Computed values

We ran RPBE on self-diffusion within the plane of the (11-23)[1-100] symmetric tilt grain boundary of Ru (hcp) (remark: the same calculation in r2SCAN missed its lab check) and found that its formation energy of the Ru vacancy is 1.52 eV and its formation energy of the Ru self-interstitial is 1.60 eV.